crystal & space group & system & method & remark & result \\
\hline
CoPd$_{3}$Zn$_{4}$ & P4/mmm, no. 123 & - & optB88-vdW & - & density of states within about 0.4 eV of the Fermi level 0.441 states/eV per atom \\
Li$_{3}$LaAs$_{2}$(10$\bar{1}$0) surface & P$\bar{3}$m1, no. 164 & 14.9 Å film & HSE12s & - & calculated smallest direct gap 0.938 eV \\
Pb3SnSe4 & P4/mmm & (110) surface, 6.1 Å film & DFT-r2SCAN & - & calculated band gap 1.54 eV \\
CrAl$_{3}$ & - & thin (0001)-oriented layer, about 9 Å thick, with Zn for the outermost Al & HSE12s & doubtful & work function 4.28 eV \\
Sc$_{3}$Pt$_{7}$Si$_{4}$ & P$\bar{1}$, no. 2 & substitutional hafnium on the scandium site (Hf$_{\mathrm{Sc}}$) (16-fold site), 1 in 6 & r²SCAN+rVV10+SOC & - & density of states within about 0.4 eV of the Fermi level 0.446 states/eV per atom \\
La$_{3}$Ni$_{4}$Ga$_{2}$ & C2/m, no. 12 & - & DFT-HSE06 & - & density of states within about 0.4 eV of the Fermi level 0.586 states/eV per atom \\
FeCr$_{2}$Te$_{4}$ & C2/m, no. 12 & substitutional bismuth on the tellurium site (Bi$_{\mathrm{Te}}$) (5-fold site), 1 in 16 & PBEsol+DMFT & - & largest lasting moment of a d shell in the paramagnet 3.309 μB; largest instantaneous moment of a d shell 3.547 μB \\
LaRh$_{6}$In$_{5}$(010) surface & Cmmm, no. 65 & 20.4 Å film & HISS & doubtful: it includes the strain energy of another functional's geometry & surface energy 1.50 J/m2 \\
BaPdAgZn & - & thin (11$\bar{2}$0)-oriented layer, about 9 Å thick, with Au for the outermost Ag & mBEEF & - & calculated band gap 0.00 eV \\
Zr$_{5}$C$_{4}$(10$\bar{1}$1) surface & R$\bar{3}$m, no. 166 & 11.5 Å film & DFT-PBEsol & - & surface energy 3.32 J/m2 \\
HfSnPtSe6 & - & sheet & DFT-r2SCAN & - & electron affinity 4.87 eV \\
Rb$_{4}$AuICl$_{2}$ & P2/m, no. 10 & substitutional sulfur on the chlorine site (S$_{\mathrm{Cl}}$) (site 2 of 2), 1 in 8 & DFT-r2SCAN & - & substitution energy 3.28 eV \\
InGa$_{5}$AlSb$_{7}$ & Cm, no. 8 & neutral vacant antimony site (Va$_{\mathrm{Sb}}$) (site 4 of 7), 28-atom cell, from the pure elements & DFT-HSE06 & doubtful: it includes the strain energy of another functional's geometry & defect formation energy 2.69 eV \\
CrFeSb$_{4}$(110) surface & P2/m, no. 10 & 8.3 Å film & DFT-HSE06 & doubtful: it includes the strain energy of another functional's geometry & surface energy 0.35 J/m2 \\
HfSn$_{2}$SiO$_{8}$ & I$\bar{4}$m2, no. 119 & substitutional germanium on the silicon site (Ge$_{\mathrm{Si}}$), 1 in 4 & WC & doubtful: it includes the strain energy of another functional's geometry & substitution energy 3.35 eV \\
Sc$_{3}$HfPd$_{4}$(11$\bar{2}$0) surface & R$\bar{3}$m, no. 166 & 4.6 Å film & DFT-PBEsol & - & work function 3.54 eV \\
NpAu$_{2}$Si$_{2}$(100) surface & I4/mmm, no. 139 & 4.2 Å film & DFT-PBEsol & - & work function 4.34 eV \\
Sr$_{2}$Au(001) surface & Pnnm, no. 58 & 6.7 Å film & BLYP & doubtful: it includes the strain energy of another functional's geometry & surface energy 0.36 J/m2 \\
CsRbK$_{2}$PdPtTe$_{4}$ & P1, no. 1 & - & TPSS & - & hole mass (harmonic mean over directions) 0.723 m_e \\
Cd$_{3}$PCl$_{3}$ & Pm, no. 6 & substitutional nitrogen on the phosphorus site (N$_{\mathrm{P}}$), 1 in 4 & DFT-r2SCAN & - & substitution energy 1.32 eV \\
Sc6IrAs2 & P-62m & (10-10) surface, 6.3 Å film & DFT-r2SCAN & - & surface energy 0.98 J/m2 \\
TiVCrMn(110) surface & F$\bar{4}$3m, no. 216 & 4.1 Å film & DFT-PBEsol & - & density of states within about 0.2 eV of the Fermi level 1.495 states/eV per atom \\
AgTl$_{2}$CrCl$_{6}$(010) surface & C2/m, no. 12 & 6.9 Å film & DFT-r2SCAN & - & electron affinity 5.09 eV \\
γ′-Cu$_{3}$Al & - & substitutional germanium on the copper site (Ge$_{\mathrm{Cu}}$) (site 1 of 2), 1 in 24 & HISS & - & density of states within about 0.4 eV of the Fermi level 0.222 states/eV per atom \\